Simulation summary

* a-SiO2 (4.1 OH/nm²), etch step (*O)3SiF + SF4(g) → (*O)2SiF2 + *OSF3 (SF4 breaking the Si-O back bond), attack on the 1.60 Å bond of the Si with pre-reaction bonds to F (1.58 Å) and O (1.60, 1.61, 1.63 Å), in a cell of 1.45 nm²: HSE06-D3(BJ)//r²SCAN+rVV10 with a ωB97M-V cluster correction (remark: r2SCAN+rVV10 missed its lab check on barriers; one patch of a glass that a learned potential made; one site of one small amorphous model; the reference surface relaxed to a lower form; the surface is metastable, as it has a lower form) E(TS) − E(adsorbed reactants) 0.98 eV, TS energy relative to isolated reactants 0.46 eV, reverse activation energy 0.17 eV, overall forward barrier (maximum energy rise between any two states in reaction order) 0.99 eV
* amorphous Zn2SiO4, reaction Si-O + HF → Si-F + H-O of one molecule with one Si-O bond, mean over 2 typical bonds: PBE0-D3(BJ) on r²SCAN+rVV10 geometries (remark: barely checked against measurements; a learned potential made the glass; probably about 0.2 eV too low, to judge by coupled cluster on molecules; the search is unsure in glasses with a metal; many such bonds gave no path; the molecule may have easier ways to react; at some sites a higher saddle may lie on the way; at some sites it includes the molecule's move from another atom, where it may react more easily; at some sites the molecule is no longer intact at the start) energy barrier relative to the most stable pre-reaction complex at the bond 0.56 eV
* otherwise clean silicon(001)-2×1, strained by +3.0% in-plane, reaction SiH2Cl* → SiH2* + Cl* (decomposition of an adsorbed fragment; the group's Cl moves to a surface Si atom that is three or more bonds from its site, and its Si atom bonds to a surface Si atom that is two bonds from its site) at the two atoms of one dimer (Si-SiH2Cl and Si-Cl), A = 2.51 nm² per surface cell: HSE06-D3(BJ)//r²SCAN+rVV10 (remark: r2SCAN+rVV10 missed its lab check on barriers; a bare dimer is flat rather than buckled in some state; on this stretched face a flat dimer may be lower; the path was followed in a higher electronic state) activation energy from an intermediate 0.87 eV, reverse activation energy 1.37 eV, max(Ej − Ei) over all states i and later states j of the reaction path 0.87 eV
* a-HfO2 (6.7 OH/nm²), reaction AsH3 → AsH2* + H*, A = 1.19 nm² per cell: ωB97M-V//r²SCAN+rVV10 (remark: r2SCAN+rVV10 missed its lab check on barriers; one patch of a glass that a learned potential made) ETS − EIS, with the adsorbed state as initial state (IS) 2.19 eV, ETS relative to the separated reactants 1.60 eV
* chlorine-passivated silicon (001) surface with 2×1 periodicity, reaction H2(g) + Cl* → H* + HCl(g) (exchange with a surface group; the two bonds swap partners) at a surface Ge atom next to Ge, A = 2.36 nm² per surface cell: rev-vdW-DF2//r²SCAN+rVV10 (remark: not checked against measurements) surface reaction barrier from the adsorbed reactant, E_act 1.74 eV, ETS relative to separated reactants 1.70 eV, backward barrier from the adsorbed products 1.35 eV
* amorphous Si3N4 with 4.3 NH2 and 4.3 NH per nm², reaction N-H* + SiMe2(tBu)(NMe2) → N-SiMe2(tBu)* + HNMe2 (SiMe2(tBu)(NMe2) = (tert-butyl)(dimethylamino)dimethylsilane), 1.16 nm² cell: r²SCAN+rVV10 (remark: this method missed its lab check on barriers; its edge-sharing tetrahedra may be unusually reactive; one patch of a glass that a learned potential made; the slab has a lower form) ETS − EIS, with the adsorbed state as initial state (IS) 1.59 eV, ETS relative to the separated reactants 0.87 eV
* Cu (111), bare, reaction aniline → C6H6N* + H* (by C-H scission), A = 0.88 nm² per cell: RPBE//r²SCAN+rVV10 (remark: r2SCAN+rVV10 missed its lab check on barriers) ETS − EIS, with the adsorbed state as initial state (IS) 1.34 eV, ETS relative to the separated reactants 1.85 eV
* tetragonal SrTiO3(001) (clean, SrO-terminated), etch step SF4(g) → F (on 2 Sr) + F (on 3 Sr and 1 Ti) + SF2 (on 2 O and 2 Sr) (SF4 breaking its S-F bond), surface area of 1.21 nm² per cell: r²SCAN+rVV10 (remark: not checked against measurements; the path starts from an adduct; the saddle covers only a later part of the step) activation energy referenced to the starting configuration of the path 0.02 eV, transition state energy with respect to the separated reactants -2.88 eV
* uncovered (0001) face of alpha-phase Al2O3, reaction Hf(NEtMe)4 → Hf(NEtMe)3* + NEtMe* (dissociative adsorption), A = 1.37 nm² per surface cell: ωB97M-V//r²SCAN+rVV10 (remark: r2SCAN+rVV10 missed its lab check on barriers; the saddle may be that of another motion) surface reaction barrier from the adsorbed reactant, E_act 0.59 eV, ETS relative to separated reactants -5.99 eV, reverse activation energy 0.07 eV
* Co(0001) with 1.2 Cl per nm² on its terrace, etch step *CoCl + *Cl → CoCl2(g) (the Co is an adatom, and takes Cl from the terrace), 0.84 nm² cell: rev-vdW-DF2//r²SCAN+rVV10 (remark: not checked against measurements; a higher saddle may lie on the way) activation barrier 0.38 eV, backward barrier from the adsorbed product state 0.31 eV